Relaxed structures from a DFT study of the gas-phase abstraction Ni(tmeda)Cl2 + F → Ni(CH3N(CH3)CH2CHN(CH3)CH3)Cl2 + HF; tmeda: tetramethylethylenediamine

They can include metastable forms and fragments. Learned potentials proposed many of the starting structures.

The products' complex (6 C, 2 Cl, 1 F, 16 H, 2 N and 1 Ni atoms, doublet), relaxed in ωB97X-D3(BJ):
28
pbc="F F F"
Ni -0.037 -1.493 -0.594
C -1.413 1.781 -1.632
H -1.885 2.189 -0.729
H -2.009 0.928 -2
H -1.381 2.573 -2.392
N -0.049 1.356 -1.352
C 0.885 1.409 -2.471
H 1.887 1.125 -2.127
H 0.565 0.708 -3.261
H 0.912 2.428 -2.885
C 0.275 0.583 -0.3
H 3.15 -0.665 -0.425
H 1.355 0.508 -0.141
C -0.596 0.44 0.926
H -0.352 1.172 1.721
H -1.655 0.538 0.662
N -0.364 -0.956 1.367
C -1.537 -1.54 2.028
H -1.318 -2.586 2.284
H -2.389 -1.521 1.336
H -1.785 -0.99 2.954
C 0.833 -1.069 2.214
H 1.058 -2.131 2.38
H 1.7 -0.619 1.714
H 0.67 -0.568 3.185
Cl 2.05 -2.234 -0.841
Cl -2.065 -1.566 -1.438
F 3.493 0.201 -0.182
